HSE06 gives an added Sb atom (bonded to 3 C at 2.14 to 2.19 Å; 0.3 Å into the 4H-SiC from the interface at the Si face (0001) of 4H-SiC) at a Si dangling bond (backed by three C) with Sb in place of the Si (charge 0; 0.3 Å into the 4H-SiC from the interface at the Si face (0001) of 4H-SiC) in a stack of 4H-SiC with SiO2 films on its polar faces (remark: one small model of the interface) a ground-state intrinsic atomic orbital charge q_IAO of Sb of 0.84 e.